1. alpha-quartz SiO2, As on the Si site adjacent to an interstitial F atom (As_Si–F_i), charge +1, spin 1/2, about C1 symmetry, nucleus: O with 2 Si at 1.65 Å, 1.93 Å from the atom with the most spin: HSE06 isotropic hyperfine interaction with the oxygen-17 nucleus -118 MHz, A_dip(¹⁷O) (A∥ = A_iso + 2A_dip) -69.0 MHz, ¹⁷O quadrupole coupling constant 7.40 MHz, electric field gradient asymmetry parameter 0.18, N↑ − N↓ in the atom's Voronoi cell 0.404 electrons, Ns↑ − Ns↓ in the atom's PAW sphere 0.017 electrons